Simulation summary

Within rev-vdW-DF2//r2SCAN+rVV10, the reaction Si-H* + Ta(NMe2)5 → Si-NMe2* + TaH(NMe2)4 (ligand's swap with surface hydrogen) on Si(100)-(2×1), with one H on each dimer atom (1.18 nm² cell) (remark: not checked against measurements) is found to have a forward barrier from the adsorbed state of 1.19 eV, a transition state energy ETS referenced to the non-interacting reactants of 0.39 eV, an activation barrier for the reverse reaction, starting from the adsorbed products of 0.28 eV and an effective barrier with desorption included (largest climb from any state to a later one along the reaction path) of 1.19 eV.
a wurtzite-phase Zn0.67Mg0.33O (0001) layer between two grounded Hf (0001) contacts (hcp hafnium contacts strained to fit a film 8 cation layers thick, ordered alloy with the less common cation in zigzag chains, single polarization domain) was studied in LDA on r2SCAN+rVV10 geometries (remark: not checked against measurements; an interface reacted; a band edge is near the Fermi level in r2SCAN+rVV10, so carriers may spill into the film), where its internal electric field along the film normal (positive along the polarization) equals 0.7 MV/cm.
Within rev-vdW-DF2, SiH2Cl2* dissociation to SiHCl2* and H* on the Ni/Si-terminated NiSi(111) surface at a preadsorbed CH2CHCH2 coverage of 1.7 nm⁻² (supercell area of 1.16 nm²) (remark: not checked against measurements) is found to have a ΔE_rxn (species adsorbed separately) of -1.30 eV.
Within RPBE, Au on Ta's site in rock-salt TaC [Fm-3m] (remark: not checked against measurements) is found to have an Ω_rel of 4.5 Å3, a formation energy sensitivity to equibiaxial tensile strain in the (001) plane, ∂E_form/∂ε of -145 meV/% and a strain derivative of the defect formation energy under uniaxial tension along [100] of -61 meV/%.